DFT results

[PBE] Bi8O8TeSe3 (C2/m, monoclinic) (remark: doubtful: it includes the strain energy of another functional's geometry): energy of mixing from Bi2O2Se and Bi2O2Te in the I4/mmm structure = 5.591 meV/atom